I4/mmm OsAl2(001) on I4/mmm Ba2HfS4(001) | r2SCAN+rVV10 | W_sep: 0.963 J m-2 | shortest interatomic distance across the interface: 2.39 Å | interfacial dipole: 0.318 eV
fcc Rh(111)/trigonal SrSb2O6(11-20) interface | r2SCAN+rVV10 (remark: this method failed a lab check: work of separation) | W_sep: 1.93 J m-2
Im-3m Cs(100) on Fm-3m LuS(100) | r2SCAN+rVV10 | W_sep: 0.277 J m-2 | shortest interatomic distance across the interface: 3.65 Å | contact potential difference: -0.325 eV
chalcopyrite CuBS2(110)/rhombohedral Sr2NBr(10-14) interface | r2SCAN+rVV10 | W_sep: 0.662 J m-2 | shortest interatomic distance across the interface: 1.77 Å | interfacial dipole: 1.29 eV
tetragonal Sn(100)/tetragonal Zr3Te(101) interface | r2SCAN+rVV10 | W_sep: 2.02 J m-2 | shortest interatomic distance across the interface: 2.85 Å | contact potential difference: 0.572 eV
rhombohedral AlF3(0001)/rhombohedral Ga2O3(0001) interface, coincidence cell 3 | r2SCAN+rVV10 | W_sep: 1.81 J m-2 | shortest interatomic distance across the interface: 1.88 Å | interfacial dipole: 2.19 eV
Pm-3n Mo3Ge(110) on Pnma ScAlO3(100) | r2SCAN+rVV10 (remark: this method failed a lab check: work of separation) | W_sep: 2.26 J m-2
NaCl-type LaBi(100)/orthorhombic SrCO3(101) interface | r2SCAN+rVV10 (remark: this method failed a lab check: work of separation) | W_sep: 0.460 J m-2